{"compound": "yttrium silver oxide Y₃AgO", "space_group": "P4/mbm, #127", "system": "at the lattice parameters of Y₃CuO", "method": "LAK", "near-Fermi-level density of states (DOS, window half-width ≈ 0.2 eV) [states/eV per atom]": 0.613}
{"compound": "NbSeS", "space_group": "P-3m1", "system": "P-3m1 order with 12% unlike pairs", "method": "rSCAN", "remark": "doubtful: it includes the strain energy of another functional's geometry", "ΔHf [eV atom⁻¹]": -1.1}
{"compound": "magnesium manganese copper nitride MgMnCu₂N", "space_group": "P4/mmm, #123", "method": "DFT-r2SCAN", "net magnetization [μ_B/atom]": 0.0}
{"compound": "KAc2OsSe6", "space_group": "Fm-3m", "method": "TPSS", "remark": "doubtful: it includes the strain energy of another functional's geometry", "ΔHf [eV atom⁻¹]": -0.8}
{"compound": "orthorhombic CsPbBr3", "space_group": "Pnma", "system": "-1.6% uniaxial strain along [010]", "method": "SOGGA11-X", "theoretical minimum direct band gap [eV]": 5.445, "median photon energy hν for optical transitions [eV]": 9.007}
{"compound": "ZrSrP₂O₈", "space_group": "P-3m1, #164", "method": "HSE06+BSE", "binding energy of the lowest zero-momentum exciton [eV]": 1.125, "spectral position of the lowest-energy bright exciton [eV]": 4.760, "real part of the complex refractive index at 589 nm with excitonic effects": 1.750}
{"compound": "CaAsP₂", "space_group": "P-1, #2", "method": "DFT-PBEsol", "remark": "doubtful: it relaxed to a cell whose proportions differ from the given one's by over 8%", "bulk modulus K [GPa]": 55}
{"compound": "strontium mercury arsenide SrHgAs", "space_group": "P-6m2, #187", "system": "at the lattice parameters of SrAuAs", "method": "DFT-HSE06", "stiffness matrix element C44 [GPa]": 33.41}
{"compound": "SnScIO₆", "space_group": "P312, #149", "method": "HSE06+BSE", "median photon energy hν for optical transitions [eV]": 5.741}
{"compound": "Ti4W5", "space_group": "P-3m1", "system": "+2% biaxial strain in the (10-10) plane", "method": "r2SCAN+SOC", "near-Fermi-level density of states (DOS, window half-width ≈ 0.2 eV) [states/eV per atom]": 1.301, "elastic strain energy [meV atom⁻¹]": 10.83, "direction-averaged in-plane stress σip (positive for tension) [GPa]": 4.861}
{"compound": "SnHf₂S₄Se₂", "space_group": "P3m1, #156", "system": "(0001) plane strained biaxially by -0.75%", "method": "r2SCAN+D3(BJ)", "E_onset (α = 10 μm⁻¹) [eV]": 2.120, "reflectance at 589 nm [%]": 34.27, "index of refraction at 589 nm": 3.768, "k (589 nm)": 0.441, "index of refraction at 193 nm": 2.584, "k (193 nm)": 1.847}
{"compound": "C₁₀H₁₀Br₂N₂", "space_group": "P-1, #2", "method": "HISS", "electron effective mass m* [m₀]": 1.81}
{"compound": "ZrNb3O6", "space_group": "R-3", "method": "DFT-r2SCAN", "remark": "doubtful", "electron effective mass m* [m₀]": 2.44}
{"compound": "Cm3CdO4", "space_group": "R-3m", "method": "DFT-r2SCAN", "bulk modulus K [GPa]": 130}
{"compound": "cadmium zinc selenide Cd₂Zn₃Se₅", "space_group": "I-4m2, #119", "system": "(001) plane strained biaxially by +1.2%", "method": "r2SCAN+D3(BJ)", "atomic volume [A^3/atom]": 25}
{"compound": "cesium sodium hafnium selenide Cs₂Na₂HfSe₄", "space_group": "C222, #21", "method": "PET-OMat-S (machine-learned potential)", "remark": "without LO-TO splitting", "top zone-centre optical mode [cm⁻¹]": 244}